A Zn atom (neighbours O at 1.93, 1.96 and 1.98 Å; H at 1.80 Å; nearest metal Zn at 2.71 Å; 1.8 Å from the defect) at an O vacancy holding one H (charge +1; as H on metal; the missing O was bonded to 1 In, 1 Ga and 2 Zn; nearest metals Zn at 2.1 Å, Ga at 2.1 Å, In at 2.1 Å, Zn at 2.3 Å and Zn at 3.3 Å) in amorphous-phase InGaZnO4 was studied in HSE06 ΔSCF on r2SCAN geometries (remark: not checked against measurements; a learned potential made the glass; without the cell's charged background, about 0.2 eV higher per unit of positive charge), where its Zn 2p core-level binding energy shift relative to the Zn average in the defect-free film equals 0.09 eV.

A Zn atom (with a share of the trapped electrons; neighbours O at 1.95, 1.98 and 2.11 Å; nearest metal Ga at 2.38 Å; 1.71 Å from the defect) at an O vacancy (charge 0; the missing O was bonded to 2 In, 1 Ga and 1 Zn; nearest metals Ga at 1.7 Å, Zn at 1.7 Å, In at 2.5 Å, In at 3.0 Å and Ga at 3.5 Å) in amorphous In-Ga-Zn oxide (In:Ga:Zn = 5:1:3) was studied in LAK ΔSCF on r2SCAN geometries (remark: not checked against measurements; a learned potential made the glass), where its Zn 2p core-level binding energy shift relative to the Zn average in the defect-free film equals -0.21 eV.

Within r2SCAN ΔSCF, a Zn atom (neighbours O at 1.85, 1.90 and 2.04 Å; nearest metal Ga at 3.15 Å; 1.81 Å from the defect) at an O vacancy (charge +2; the missing O was bonded to 2 In, 1 Ga and 1 Zn; nearest metals Zn at 1.8 Å, Ga at 2.5 Å, In at 2.6 Å, In at 2.7 Å and Zn at 3.5 Å) in amorphous phase of In-Ga-Zn-O with 4:2:3 cation stoichiometry (remark: not checked against measurements; a learned potential made the glass; the structure isn't a minimum in HSE06; without the cell's charged background, about 0.2 eV higher per unit of positive charge) is found to have a Zn 2p core-level binding energy shift relative to the Zn average in the defect-free film of 0.66 eV.

Within LAK ΔSCF on r2SCAN geometries, a Zn atom (with a share of the trapped electrons; neighbours O at 2.02, 2.03 and 2.10 Å; nearest metal Ga at 2.52 Å; 1.68 Å from the defect) at an O vacancy (charge 0; the missing O was bonded to 1 Ga and 2 Zn; nearest metals Ga at 1.6 Å, Zn at 1.7 Å, Zn at 2.4 Å, Zn at 2.8 Å and Zn at 2.8 Å) in a-Ga-Zn-O (cation ratio Ga:Zn = 1:5) (remark: not checked against measurements; a learned potential made the glass) is found to have a Zn 2p core-level binding energy shift relative to the Zn average in the defect-free film of -0.44 eV.

Within LAK ΔSCF on r2SCAN geometries, a Zn atom (neighbours O at 1.90, 1.94, 1.97 and 2.01 Å; nearest metal Ga at 2.67 Å; 2.49 Å from the defect) at interstitial H (charge +1; as a hydroxyl; nearest metals Zn at 2.3 Å, Zn at 2.5 Å, In at 2.7 Å, Ga at 2.9 Å and Ga at 3.0 Å) in amorphous In-Ga-Zn oxide (In:Ga:Zn = 2:2:1) (remark: not checked against measurements; a learned potential made the glass; includes a lasting rearrangement of the glass; without the cell's charged background, about 0.2 eV higher per unit of positive charge) is found to have a Zn 2p core-level binding energy shift relative to the Zn average in the defect-free film of 0.25 eV.

A metal with a share of the trapped electrons at an O vacancy holding one H (charge -1; with two electrons trapped on metals) in amorphous phase of In-Ga-Zn-O with 1:1:2 cation stoichiometry was studied in HSE06 ΔSCF on r2SCAN geometries (remark: not checked against measurements; a learned potential made the glass; without the cell's charged background, about 0.2 eV higher per unit of positive charge; most sites may ionize in a larger cell; some sites include a lasting rearrangement of the glass; most sites are probably less stable than at charge +1), where its ΔEB(Zn 2p) relative to the Zn average in the defect-free film (mean of 6 sites where the atom is Zn) equals -0.14 eV, its lower end of the range of Zn 2p binding-energy shifts ΔEb at 6 Zn sites (zero at the Zn mean of the film without defects) equals -0.46 eV and its Zn 2p BE shift vs. the defect-free film's Zn mean (highest of 6 sites occupied by Zn) equals 0.12 eV.

Within HSE06 ΔSCF, a Zn atom (bonded to 4 O at 1.96 to 2.02 Å; 2.2 Å from the defect's centre; 1.5 Å into the amorphous In3GaZn2O8 from the interface) at an O vacancy (charge +2; 1.6 Å into the amorphous In3GaZn2O8 from the interface) in a stack of a-HfO2 on a-In3GaZn2O8 (remark: atoms' shifts narrowly missed their lab check; one small model of the interface; includes a wider rearrangement of the stack) is found to have a ΔEB(Zn 2p) referenced to the average line position inside the a-In3GaZn2O8 layer without the defect of 0.84 eV.

A Zn atom (neighbours O at 1.93, 1.98, 2.01 and 2.04 Å; nearest metal Zn at 3.02 Å; 3.02 Å from the defect) at interstitial H (charge +1; as a hydroxyl; nearest metals Ga at 2.4 Å, In at 2.4 Å, In at 2.7 Å, Zn at 2.8 Å and Zn at 3.0 Å) in amorphous phase of In-Ga-Zn-O with 2:1:2 cation stoichiometry was studied in r2SCAN ΔSCF (remark: not checked against measurements; a learned potential made the glass; without the cell's charged background, about 0.2 eV higher per unit of positive charge), where its Zn 2p core-level binding energy shift relative to the Zn average in the defect-free film equals -0.06 eV.

A Zn atom (neighbours O at 1.95, 2.03 and 2.05 Å; H at 1.65 Å; nearest metal Zn at 2.97 Å; 1.65 Å from the defect) at an O vacancy holding one H (charge +1; as H on metal; the missing O was bonded to 1 In, 1 Ga and 1 Zn; nearest metals Zn at 1.7 Å, In at 2.1 Å, Ga at 2.5 Å, Ga at 3.0 Å and Zn at 3.6 Å) in amorphous phase of In-Ga-Zn-O with 2:1:1 cation stoichiometry was studied in LAK ΔSCF on r2SCAN geometries (remark: not checked against measurements; a learned potential made the glass; includes a lasting rearrangement of the glass; without the cell's charged background, about 0.2 eV higher per unit of positive charge), where its Zn 2p core-level binding energy shift relative to the Zn average in the defect-free film equals 0.33 eV.

A Zn atom (neighbours O at 1.97, 1.97, 1.98 and 2.11 Å; nearest metal Zn at 2.79 Å; 2.51 Å from the defect) at an O vacancy (charge +2; the missing O was bonded to 1 In and 3 Zn; nearest metals Zn at 1.8 Å, Zn at 2.4 Å, Zn at 2.5 Å, Zn at 2.9 Å and In at 3.2 Å) in amorphous phase of In-Ga-Zn-O with 5:1:6 cation stoichiometry was studied in r2SCAN ΔSCF (remark: not checked against measurements; a learned potential made the glass; without the cell's charged background, about 0.2 eV higher per unit of positive charge), where its Zn 2p core-level binding energy shift relative to the Zn average in the defect-free film equals 0.05 eV.

A Zn atom (neighbours O at 1.84, 1.87 and 1.92 Å; nearest metal Zn at 2.89 Å; 2.66 Å from the defect) at an O vacancy (charge +2; the missing O was bonded to 3 In and 2 Zn; nearest metals In at 2.5 Å, In at 2.5 Å, Zn at 2.5 Å, In at 2.6 Å and Zn at 2.7 Å) in a-In-Zn-O (cation ratio In:Zn = 1:5) was studied in HSE06 ΔSCF on r2SCAN geometries (remark: not checked against measurements; a learned potential made the glass; without the cell's charged background, about 0.2 eV higher per unit of positive charge), where its Zn 2p core-level binding energy shift relative to the Zn average in the defect-free film equals 0.70 eV.

Within LAK ΔSCF on r2SCAN geometries, a Zn atom (neighbours O at 2.00, 2.05, 2.10, 2.19 and 2.24 Å; nearest metal Zn at 2.93 Å) in amorphous In-Zn oxide (In:Zn = 1:2) (defect-free, quenched sample 2) (remark: not checked against measurements; a learned potential made the glass) is found to have a Zn 2p core-level binding energy shift relative to the Zn average in the defect-free film of -0.10 eV.

Within LAK ΔSCF on r2SCAN geometries, a Zn atom (neighbours O at 2.00, 2.03 and 2.03 Å; H at 1.60 Å; nearest metal Zn at 2.79 Å; 1.6 Å from the defect) at interstitial H (charge -1; as H on metal; nearest metals Zn at 1.6 Å, Zn at 1.8 Å, Zn at 2.8 Å, Zn at 3.2 Å and Ga at 3.3 Å) in amorphous Ga-Zn oxide (Ga:Zn = 1:2) (remark: not checked against measurements; a learned potential made the glass; usually not the lowest form at this charge; includes a lasting rearrangement of the glass; without the cell's charged background, about 0.2 eV higher per unit of positive charge) is found to have a Zn 2p core-level binding energy shift relative to the Zn average in the defect-free film of 0.51 eV.

Within PBEsol ΔSCF on HSE06 geometries, a Zn atom (bonded to 4 O at 1.97 to 2.06 Å; 2.5 Å from the defect's centre; 2.1 Å into the amorphous InGaZnO4 from the interface) at interstitial H (charge +1; 0.1 Å into the amorphous InGaZnO4 from the interface) in a stack of amorphous InGaZnO4 capped with amorphous SiO2 (model no. 2) (remark: atoms' shifts narrowly missed their lab check; one small model of the interface) is found to have a ΔEB(Zn 2p) referenced to the average line position inside the a-InGaZnO4 layer without the defect of 1.27 eV, a ΔE_init(Zn 2p) relative to the mean binding energy inside defect-free a-InGaZnO4 of 1.07 eV and a Zn 2p final-state shift, referenced to the mean peak position in the interior of the pristine amorphous InGaZnO4 of 0.20 eV.

Within r2SCAN ΔSCF, a Zn atom (neighbours O at 1.89, 1.93 and 1.99 Å; H at 1.66 Å; nearest metal Zn at 2.95 Å; 1.66 Å from the defect) at interstitial H (charge -1; as H on metal; nearest metals Zn at 1.7 Å, In at 1.9 Å, Zn at 2.5 Å, Zn at 3.2 Å and In at 3.3 Å) in amorphous In-Zn oxide (In:Zn = 1:1) (remark: not checked against measurements; a learned potential made the glass; usually not the lowest form at this charge; without the cell's charged background, about 0.2 eV higher per unit of positive charge) is found to have a Zn 2p core-level binding energy shift relative to the Zn average in the defect-free film of -0.24 eV.

A Zn atom (neighbours O at 1.93, 1.94 and 2.04 Å; H at 1.59 Å; nearest metal Zn at 2.64 Å; 1.59 Å from the defect) at an O vacancy holding two H (charge 0; as two H on metals; the missing O was bonded to 2 In and 2 Zn; nearest metals Zn at 1.9 Å, Zn at 2.3 Å, In at 2.4 Å, In at 2.6 Å and Zn at 2.7 Å) in amorphous In-Zn oxide (In:Zn = 1:3) was studied in LAK ΔSCF on r2SCAN geometries (remark: not checked against measurements; a learned potential made the glass; includes a lasting rearrangement of the glass), where its Zn 2p core-level binding energy shift relative to the Zn average in the defect-free film equals 0.11 eV.

Within LAK ΔSCF on r2SCAN geometries, a Zn atom (neighbours O at 1.93, 2.00 and 2.01 Å; H at 1.69 and 2.09 Å; nearest metal Ga at 3.11 Å; 1.69 Å from the defect) at an O vacancy holding two H (charge 0; as two H on metals; the missing O was bonded to 2 Ga and 1 Zn; nearest metals Ga at 1.8 Å, Zn at 1.9 Å, Ga at 2.2 Å, Zn at 3.2 Å and Ga at 3.2 Å) in a-Ga-Zn-O (cation ratio Ga:Zn = 1:1) (remark: not checked against measurements; a learned potential made the glass) is found to have a Zn 2p core-level binding energy shift relative to the Zn average in the defect-free film of -0.16 eV.

Within HSE06 ΔSCF on r2SCAN geometries, a Zn atom (neighbours O at 1.92, 1.96 and 1.97 Å; H at 1.72 Å; nearest metal In at 3.05 Å; 1.72 Å from the defect) at interstitial H (charge -1; as H on metal; nearest metals Zn at 1.7 Å, In at 1.8 Å, Zn at 3.0 Å, In at 3.2 Å and In at 3.3 Å) in a-In-Zn-O (cation ratio In:Zn = 2:1) (remark: not checked against measurements; a learned potential made the glass; usually not the lowest form at this charge; without the cell's charged background, about 0.2 eV higher per unit of positive charge) is found to have a Zn 2p core-level binding energy shift relative to the Zn average in the defect-free film of 0.16 eV.

A Zn atom (bonded to 4 O at 1.90 to 2.16 Å and 1 Zn at 2.69 Å; 4.4 Å from the defect's centre; 4.4 Å into the amorphous InGaZn4O7 from the interface) at C on O's site with added H (charge +4; spin moment 1 μB; 1.6 Å into the amorphous InGaZn4O7 from the interface) in a stack of amorphous Al2O3 on amorphous InGaZn4O7 was studied in HSE06 ΔSCF (remark: atoms' shifts narrowly missed their lab check; one small model of the interface; the mean of any spin-split line; includes a wider rearrangement of the stack; a lower structure may be missing), where its ΔEB(Zn 2p) referenced to the average line position inside the a-InGaZn4O7 layer without the defect equals 1.11 eV.

Within LAK ΔSCF on r2SCAN geometries, a Zn atom (with a share of the trapped electrons; neighbours O at 1.94 and 2.04 Å; nearest metal Zn at 2.33 Å; 2.61 Å from the defect) at interstitial H (charge -1; as a hydroxyl; nearest metals Zn at 2.4 Å, Zn at 2.5 Å, Zn at 2.6 Å, Zn at 2.8 Å and Ga at 2.8 Å) in a-Ga-Zn-O (cation ratio Ga:Zn = 2:1) (remark: not checked against measurements; a learned potential made the glass; metals trap two of the electrons, and in HSE06 such forms are almost never as stable as charge +1; includes a lasting rearrangement of the glass; without the cell's charged background, about 0.2 eV higher per unit of positive charge) is found to have a Zn 2p core-level binding energy shift relative to the Zn average in the defect-free film of -0.32 eV.

A Zn atom (bonded to 4 O at 1.98 to 2.07 Å; 0.5 Å into the ZnO from the interface) in a stack of amorphous Al2O3 on ZnO(11-20) was studied in HSE06 ΔSCF (remark: atoms' shifts narrowly missed their lab check; one small model of the interface), where its EB − ⟨EB⟩ for Zn 2p (average taken inside the ZnO) equals 0.37 eV.

A Zn atom (neighbours O at 1.93, 1.99, 2.00 and 2.01 Å; nearest metal Ga at 3.03 Å) in amorphous phase of In-Ga-Zn-O with 1:2:1 cation stoichiometry (defect-free, melt-quenched sample 1) was studied in r2SCAN ΔSCF (remark: not checked against measurements; a learned potential made the glass), where its Zn 2p core-level binding energy shift relative to the Zn average in the defect-free film equals 0.07 eV.

Within PBEsol ΔSCF on HSE06 geometries, a Zn atom (bonded to 5 O at 1.92 to 2.23 Å; 0.3 Å into the amorphous InGaZnO4 from the interface) in a stack of a-HfO2 on a-InGaZnO4 (remark: atoms' shifts narrowly missed their lab check; one small model of the interface) is found to have a Zn 2p XPS peak shift towards higher binding energy from the average position inside the amorphous InGaZnO4 of -0.35 eV, an initial-state shift ΔEB of the Zn 2p level relative to its mean in the interior of the amorphous InGaZnO4 of -0.42 eV and a Zn 2p final-state shift vs. the mean BE inside the a-InGaZnO4 layer of 0.07 eV.

Within HSE06 ΔSCF on r2SCAN geometries, a Zn atom (neighbours O at 1.92, 1.96 and 1.98 Å; H at 1.76 Å; nearest metal Ga at 2.96 Å; 1.76 Å from the defect) at interstitial H (charge -1; as H on metal; nearest metals Zn at 1.8 Å, In at 1.8 Å, Ga at 2.6 Å, Zn at 2.9 Å and Zn at 3.0 Å) in amorphous phase of In-Ga-Zn-O with 1:3:2 cation stoichiometry (remark: not checked against measurements; a learned potential made the glass; usually not the lowest form at this charge; without the cell's charged background, about 0.2 eV higher per unit of positive charge) is found to have a Zn 2p core-level binding energy shift relative to the Zn average in the defect-free film of -0.22 eV.

Within HSE06 ΔSCF on r2SCAN geometries, the Hf(Zn) defect in wurtzite ZnO (space group P6_3mc) (charge +2, atom: Zn with 4 O at 1.93 to 2.09 Å, 3.3 Å from the defect) (remark: such values missed their lab check, which had only other elements) is found to have a Zn 2p BE shift vs. pristine crystal of 1.07 eV.

A Zn atom (bonded to 4 O at 1.94 to 2.06 Å; 2.3 Å from the defect's centre; 7.0 Å into the amorphous InGaZnO4 from the interface) at an O vacancy (charge 0; 6.4 Å into the amorphous InGaZnO4 from the interface) in a stack of amorphous Al2O3 on amorphous InGaZnO4 was studied in r2SCAN ΔSCF on HSE06 geometries (remark: atoms' shifts narrowly missed their lab check; one small model of the interface), where its Zn 2p CLS vs. the same atom with the defect absent equals 0.47 eV.

A Zn atom (neighbours O at 1.95, 2.01 and 2.03 Å; H at 1.61 Å; nearest metal Ga at 2.91 Å; 1.61 Å from the defect) at an O vacancy holding two H (charge 0; as two H on metals; the missing O was bonded to 2 In, 1 Ga and 1 Zn; nearest metals Ga at 2.2 Å, Zn at 2.2 Å, In at 2.2 Å, In at 2.3 Å and In at 3.6 Å) in amorphous In-Ga-Zn oxide (In:Ga:Zn = 10:1:1) was studied in LAK ΔSCF on r2SCAN geometries (remark: not checked against measurements; a learned potential made the glass), where its Zn 2p core-level binding energy shift relative to the Zn average in the defect-free film equals 0.22 eV.

A Zn atom (with a share of the trapped electrons; neighbours O at 1.99, 2.00 and 2.07 Å; nearest metal Zn at 2.50 Å; 1.88 Å from the defect) at an O vacancy (charge 0; the missing O was bonded to 1 Ga and 3 Zn; nearest metals Zn at 1.5 Å, Zn at 1.6 Å, Zn at 1.9 Å, Ga at 2.6 Å and Zn at 3.1 Å) in amorphous phase of In-Ga-Zn-O with 1:3:6 cation stoichiometry was studied in r2SCAN ΔSCF (remark: not checked against measurements; a learned potential made the glass; includes a lasting rearrangement of the glass), where its Zn 2p core-level binding energy shift relative to the Zn average in the defect-free film equals -0.16 eV.